According to r2SCAN+U, Fe₂NiLi₂O₅ (space group Cmcm) has a maximum local magnetic moment of 3.94 Bohr magnetons, a magnetisation μ_0M of 0.00 T and an energy advantage of parallel spin alignment over the best alternative arrangement of -151 meV per magnetic atom. According to DFT (r2SCAN), VCO₃ (space group R-3c) has a maximum local magnetic moment of 2.27 Bohr magnetons, a magnetisation μ_0M of 0.72 T and an energy advantage of parallel spin alignment over the best alternative arrangement of 2 meV per magnetic atom. At the DFT (r2SCAN) level, TiMg₂Y₃S₈ (space group R-3m) (remark: the magnetic order is undecided) shows a maximum local magnetic moment of 0.81 Bohr magnetons, a magnetisation μ_0M of 0.04 T and an energy advantage of parallel spin alignment over the best alternative arrangement of 0.0 meV per magnetic atom. According to DFT (r2SCAN), Cr₂NCl (space group Pna2₁) has a maximum local magnetic moment of 3.00 Bohr magnetons, a magnetisation μ_0M of 1.36 T, a magnitude of the spin polarization at the Fermi level of 100 % and an energy advantage of parallel spin alignment over the best alternative arrangement of 60.9 meV per magnetic atom. According to r2SCAN+U, CoMn7O12 (space group C2/c) has a maximum local magnetic moment of 3.41 Bohr magnetons, a magnetisation μ_0M of 1.67 T and an energy advantage of parallel spin alignment over the best alternative arrangement of 1 meV per magnetic atom. At the DFT (r2SCAN) level, RuNiSrB₂ (space group P4/nmm) (remark: the magnetic order is undecided) shows a maximum local magnetic moment of 0.17 Bohr magnetons, a magnetisation μ_0M of 0.04 T, a magnitude of the spin polarization at the Fermi level of 15 % and an energy advantage of parallel spin alignment over the best alternative arrangement of 0.0 meV per magnetic atom. According to DFT (r2SCAN), Be₄TiSc (space group P-3m1) has a maximum local magnetic moment of 0.94 Bohr magnetons, a magnetisation μ_0M of 0.25 T, a magnitude of the spin polarization at the Fermi level of 17 % and an energy advantage of parallel spin alignment over the best alternative arrangement of 4 meV per magnetic atom. According to DFT (r2SCAN), AlPtRhUSi (space group P4/nmm) has a maximum local magnetic moment of 2.40 Bohr magnetons, a magnetisation μ_0M of 0.00 T, a magnitude of the spin polarization at the Fermi level of 0.0 % and an energy advantage of parallel spin alignment over the best alternative arrangement of -123.3 meV per magnetic atom.